First-principles data

At the r²SCAN level, BiLiRhY (space group F-43m, No. 216) (remark: doubtful: the gap is so narrow that the bands may be inverted) shows an orientationally averaged effective hole mass (harmonic average) of 0.202 m_0.
According to MS-B86bl, BaGa$_{4}$O$_{10}$Pb$_{3}$ (space group P1, No. 1) (remark: doubtful) has an orientationally averaged effective hole mass (harmonic average) of 2.522 m_0.
According to r²SCAN, FeI$_{4}$Li (space group I-4, No. 82) has an orientationally averaged effective hole mass (harmonic average) of 2.499 m_0, a G$_{H}$ of 3.91 GPa, an aggregate Young's modulus Y (VRH) of 9.81 GPa, a max. Γ phonon freq. (computed cell) of 278.4 cm⁻¹, a largest on-site spin moment of 3.780 μ_B and a VRH Poisson's ratio of 0.256.
According to r²SCAN, BaCa$_{2}$O$_{4}$Zn (space group Cmmm, No. 65) has an orientationally averaged effective hole mass (harmonic average) of 0.867 m_0 and a max. Γ phonon freq. (computed cell) of 493.6 cm⁻¹.
At the GGA-PBEsol level, AgO$_{2}$Y (space group P2/m, No. 10) shows an orientationally averaged effective hole mass (harmonic average) of 1.540 m_0.
At the OFR2 level, RbNaMgCl4 (space group I4mm) shows an orientationally averaged effective hole mass (harmonic average) of 2.214 m_0.
At the r2SCAN+SOC level, NaCuHgSnS4 (space group I-4) shows an orientationally averaged effective hole mass (harmonic average) of 0.479 m_0.
According to GGA-PBEsol, Li$_{3}$O$_{4}$P (space group I-42m, No. 121) (remark: doubtful) has an orientationally averaged effective hole mass (harmonic average) of 7.438 m_0.
At the r²SCAN level, AuPbAsO4 (space group P-1) (remark: doubtful: two programs disagree under PBEsol) shows an orientationally averaged effective hole mass (harmonic average) of 1.810 m_0.
According to AM05, GeMg$_{4}$O$_{8}$Si (space group I-4, No. 82) (remark: doubtful) has an orientationally averaged effective hole mass (harmonic average) of 4.361 m_0.
According to GGA-PBEsol, Sr2GaPO6 (space group Fm-3m) (remark: doubtful) has an orientationally averaged effective hole mass (harmonic average) of 0.964 m_0.
At the mTASK level, Ag$_{2}$GeHgS$_{2}$Te$_{2}$ (space group C2, No. 5) shows an orientationally averaged effective hole mass (harmonic average) of 0.310 m_0.
At the LDA level, Mg$_{3}$O$_{6}$Sn$_{2}$Zn (space group Pm, No. 6) shows an orientationally averaged effective hole mass (harmonic average) of 1.662 m_0.
According to LDA, HgZnS2 (space group Pmc21) has an orientationally averaged effective hole mass (harmonic average) of 0.185 m_0.
According to HSE06, Pb$_{4}$S$_{3}$Se$_{2}$Sn (space group Imm2, No. 44) (remark: doubtful) has an orientationally averaged effective hole mass (harmonic average) of 0.121 m_0.
At the r²SCAN level, In$_{2}$O$_{8}$SnTe (space group Cmmm, No. 65) shows an orientationally averaged effective hole mass (harmonic average) of 1.565 m_0.
At the r²SCAN level, B$_{6}$P (space group R-3m, No. 166) (remark: doubtful) shows an orientationally averaged effective hole mass (harmonic average) of 0.585 m_0.
At the AK13 level, As$_{4}$Ga$_{5}$In$_{2}$P$_{3}$ (space group R3m, No. 160) shows an orientationally averaged effective hole mass (harmonic average) of 0.214 m_0.
According to GGA-PBEsol, PbRb$_{2}$S$_{4}$Th (space group P2/m, No. 10) has an orientationally averaged effective hole mass (harmonic average) of 0.572 m_0, a G$_{H}$ of 21.89 GPa, an aggregate Young's modulus Y (VRH) of 55.51 GPa, a VRH Poisson's ratio of 0.268, a longitudinal sound velocity v$_{l}$ (polycrystalline) of 3.631 km s⁻¹ and a v$_{t}$ (polycrystal) of 2.045 km s⁻¹.
At the HSE06 level, In$_{3}$SbTe$_{6}$Y$_{2}$ (space group Cm, No. 8) shows an orientationally averaged effective hole mass (harmonic average) of 0.280 m_0 and a mixing enthalpy with respect to R3m InYTe$_{2}$ and R3m InSbTe$_{2}$ of 2.454 meV/atom.
At the r²SCAN level, ZnPb2Br5Cl (space group Cm) shows an orientationally averaged effective hole mass (harmonic average) of 1.091 m_0.
At the SG4 level, CsKTe (space group P42/mmc) shows an orientationally averaged effective hole mass (harmonic average) of 1.728 m_0, a G$_{H}$ of 4.28 GPa, an aggregate Young's modulus Y (VRH) of 11.46 GPa, a C$_{11}$ of 18.21 GPa and a C$_{12}$ of 9.92 GPa.
According to HLE17, ScBiO4 (space group Cmmm) has an orientationally averaged effective hole mass (harmonic average) of 2.071 m_0.
According to GGA-PBEsol, AgLaSe$_{3}$Sr (space group Cmcm, No. 63) has an orientationally averaged effective hole mass (harmonic average) of 0.487 m_0.